DFT results

TaNF in Pmmn, #59 by r²SCAN+rVV10 → net spin moment 0.00 μB/atom
KNaLi12S7 in I4mm, #107 by r²SCAN+rVV10 → net spin moment 0.00 μB/atom
NO2ClF2 in P-1, #2 by r²SCAN+D4 → net spin moment 0.00 μB/atom
HgTe2O5 in P21/c by r²SCAN+rVV10 → net spin moment 0.00 μB/atom
TlGaS3 in Cmc2_1, #36 by r²SCAN+rVV10 → net spin moment 0.00 μB/atom
NOClF4 in I4/m, #87 by r²SCAN+D4 → net spin moment 0.00 μB/atom
RbPt2S3 in R-3m, #166 by r²SCAN+rVV10 → net spin moment 0.00 μB/atom
Sr4CdZnP4 in Pmm2, #25 by r2SCAN meta-GGA → net spin moment 0.00 μB/atom
tetragonal AgI by HSE06+D3 → net spin moment 0.00 μB/atom
NaCdAs in Pnma, #62 by HSE06 hybrid DFT → net spin moment 0.00 μB/atom
BaNdO(BO3) in Pmc21 by r2SCAN meta-GGA (remark: 4f moments left out) → net spin moment 0.00 μB/atom
BeC2N3 in C2/m, #12 by r²SCAN+rVV10 → net spin moment 0.00 μB/atom
CaYAgS3 in R3m, #160 by r2SCAN meta-GGA → net spin moment 0.00 μB/atom
BiTeIO6 in P21 by r²SCAN+rVV10 → net spin moment 0.00 μB/atom
Pb2P2Se6 in R-3, #148 by r²SCAN+rVV10 → net spin moment 0.00 μB/atom
BaZn2Ge2 in I4/mmm, #139 by r2SCAN meta-GGA → net spin moment 0.00 μB/atom
ordered Sn0.5Ge0.5F2 in C2, #5 by rev-vdW-DF2 → net spin moment 0.00 μB/atom
Ca3H4Br2 in I4/mmm, #139 by r²SCAN+rVV10 → net spin moment 0.00 μB/atom
KLa2PaO6 in P6_3/mmc, #194 by r2SCAN meta-GGA → net spin moment 0.00 μB/atom
CaMgBeN2 in C2/m, #12 by r2SCAN meta-GGA → net spin moment 0.00 μB/atom
Tm4RhHg3 in P4/mmm, #123 by DFT (PBEsol) (remark: 4f moments left out) → net spin moment 0.00 μB/atom
SrGeF6 in R-3 by r2SCAN meta-GGA → net spin moment 0.00 μB/atom
Zr6FeSb2 in P-62m by r2SCAN meta-GGA → net spin moment 0.00 μB/atom
Y2CdH2 in I4/mmm, #139 by DFT (PBEsol) → net spin moment 0.00 μB/atom